{"formula": "zero-bias MIM junction of FE ZrO2(001) (Pca2_1) with Ag(111) on both sides", "case": "film: 8 cation layers, single domain, electrodes: FCC Ag strained to film, interfaces: abrupt, polarization reference: cubic fluorite", "xc": "r2SCAN+rVV10", "remark": "not checked against measurements", "min. principal electrode strain for lattice matching to the film (tensile > 0) [%]": 5.1, "major principal strain imposed on the electrode to fit the film (positive in tension) [%]": 5.3}
{"formula": "wurtzite AlN(0001) film sandwiched between Al-terminated NiAl(001) electrodes under short-circuit conditions", "case": "idealized single-domain stack with sharp interfaces, film of 8 cation planes, its in-plane lattice imposed on NiAl (CsCl prototype)", "xc": "r2SCAN+rVV10", "remark": "not checked against measurements", "min. principal electrode strain for lattice matching to the film (tensile > 0) [%]": -6.0, "major principal strain imposed on the electrode to fit the film (positive in tension) [%]": -5.0}
{"formula": "shorted AlN thin-film capacitor (wurtzite structure, (0001) orientation) with WN(0001) electrodes terminated by tungsten", "case": "idealized single-domain stack with sharp interfaces, film of 8 cation planes, its in-plane lattice imposed on WN (NiAs prototype)", "xc": "r2SCAN+rVV10", "remark": "not checked against measurements", "min. principal electrode strain for lattice matching to the film (tensile > 0) [%]": -3.2, "major principal strain imposed on the electrode to fit the film (positive in tension) [%]": -3.2}
{"formula": "a shorted capacitor of polar (Pca21) ZrO2 (001) between N-ended MoN(0001) electrodes", "case": "8 cation planes thick, NiAs-type MoN strained to fit the film, abrupt single-domain model, polarization counted from cubic fluorite", "xc": "r2SCAN+rVV10", "remark": "not checked against measurements", "min. principal electrode strain for lattice matching to the film (tensile > 0) [%]": -7.6, "major principal strain imposed on the electrode to fit the film (positive in tension) [%]": 2.4}